First-principles data

Task: estimate the RPBE//rev-vdW-DF2 result for SiH$_{4}$ on Mo(110) with 6.2 preadsorbed I atoms per nm² (1.12 nm² cell) (remark: the same calculation in rev-vdW-DF2 missed its lab check on clean surfaces; the layer rearranges into a higher form than its reference, and a lower one may exist; it may split as it lands; an adsorbed state may be short-lived).
Answer: ΔΔE_ads vs. clean surface (positive = weaker binding) 2.33 eV

Task: estimate the r2SCAN+rVV10//rev-vdW-DF2 result for NH2NH adsorbed on Ru(10-15) precovered with 0.6 cymene per nm² (1.69 nm² cell, cymene: p-cymene) (remark: the same calculation in rev-vdW-DF2 missed its lab check on clean surfaces; the search may have missed a lower arrangement of the layer; the clean surface was searched harder than the layer; the clean surface's cell may differ in width).
Answer: ΔΔE_ads vs. clean surface (positive = weaker binding) 0.33 eV